Compound; Symmetry; Case; Method; Remark; Result; experimental value
GaO₄Zn₃; #121; neutral Ga on the Zn site (GaZn) (site 2 of 2), 32-atom simulation cell; r²SCAN+D4; -; density of states N(E) averaged over approximately EF ± 0.4 eV 0.116 states/eV per atom; -
MgAl2Se4; R-3m; -; LDA; -; effective mass of electrons 0.16 m_e; -
BaHfP₂; #12; -; PBEsol; -; bulk modulus K 78 GPa; -
BCu₂GaS₄; #5; -; HSE06; -; volume 16.5 A^3/atom; -
Sc₆Se₅Si; #12; -; PBEsol; -; "density of states N(E) averaged over approximately EF ± 0.4 eV 0.460 states/eV per atom; G_VRH 49.46 GPa; polycrystalline Young's modulus (Hill) 124.6 GPa; VRH Poisson's ratio 0.260; longitudinal wave velocity of the polycrystalline aggregate 5.600 km s⁻¹; polycrystalline transverse sound velocity 3.191 km s⁻¹"; -
B1 plutonium monoantimonide (0 0 1) surface; -; 12.3 Å thick film; PBEsol; -; vacuum work function 4.24 eV; -
Au₆ScZr₂ (0 1 0) surface; #12; 7.7 Å thick film; r²SCAN+SOC; -; density of states N(E) averaged over approximately EF ± 0.2 eV 0.511 states/eV per atom; -
AuBi₄Pd₂ (10-11) surface; #166; 11.8 Å thick film; HISS; -; vacuum work function 4.30 eV; -
Ca₃Si₄Sr₅; #6; neutral Sr vacancy (VSr) (site 1 of 5), 24-atom simulation cell; ωB97X; doubtful: the moment doesn't fit the electron count, so bands are partly filled on this k-mesh; "computed largest gap near EF 0.379 eV; computed energy of the lowest unoccupied state relative to the highest occupied state 0.000 eV; total spin magnetic moment of the cell 1.75 Bohr magnetons; largest local magnetic moment (spin contribution) 0.189 Bohr magnetons"; -
Zr2Sn3S3Se7; P1; neutral Se vacancy (site 4 of 7), 30-atom cell; B1WC; -; "computed largest gap near EF 1.040 eV; computed energy of the lowest unoccupied state relative to the highest occupied state 1.040 eV"; -
Al4NP3; R3m; (11-20) surface, 9.2 Å film; PBEsol; -; EA 4.47 eV; -
AgY; #166; -; LDA; -; computed Eg 0.00 eV; AgY (B2 (CsCl type), Pm-3m): band gap 0 eV (a metal, no gap)